Simulation summary

According to rev-vdW-DF2, adsorbed CH3I on the Si termination of C49-TiSi2(021) (indexed with a < c < b) has a shortest interfacial I–Ti bond, adsorbate I to surface Ti of 2.93 Å, a shortest interfacial I–Si bond, adsorbate I to surface Si of 3.03 Å, a d_C–H of the adsorbed species of 1.09 Å and a d_C–I of the adsorbed species of 2.22 Å.